| formula | case | method | remark | E_FS relative to isolated neutral passivated site + H2(g) [eV] |
|---|---|---|---|---|
| Si DB backed by three O atoms near the Si0.5Ge0.5(001)/SiO2 interface, Si0.5Ge0.5 strained to Si | 3.6 Å into the amorphous SiO2 from interface 2, total charge 0, reaction: Si-H + H′2 → Si-H′ + HH′ | r2SCAN+rVV10 | one path at one site in one model; an end point may not be fully relaxed; the path dips below its end; the same calculation in HSE06 missed its lab check | -0.03 |
| As–As bonded As dangling bond with two further Ga back-bonds, close to the Al2O3-on-As-terminated GaAs(001) interface | 1.6 Å into the GaAs from interface 2, the lower As-terminated (001) face of GaAs against Al2O3, total charge 0, reaction: As-H + H′2 → As-H′ + HH′ | r2SCAN+rVV10 | one path at one site in one model; an end point may not be fully relaxed; the path dips below its end; not checked against measurements | 0.14 |